First-principles data

Task: estimate the PBE result for NbV (space group Cmmm) (+2.4% isotropic strain within the (010) plane).
Answer: longest Nb–X distance (X = first-shell neighbor) 3.286 Å and lattice strain perpendicular to the (010) planes -3.050 %

Task: estimate the PBE result for TaNbCN (space group Cm) (at 6 gigapascals).
Answer: longest Nb–X distance (X = first-shell neighbor) 2.255 Å and relative volume change -1.907 %

Q: What does PBEsol give for ScNbMo2Fe2 (space group Imm2)?
A: The longest Nb–X distance (X = first-shell neighbor) is 3.128 Å.

Q: What does r²SCAN give for NbTi3O8 (space group C2/m) (+1.2% isotropic strain within the (100) plane)?
A: The longest Nb–X distance (X = first-shell neighbor) is 2.008 Å and the lattice strain perpendicular to the (100) planes is -1.510 %.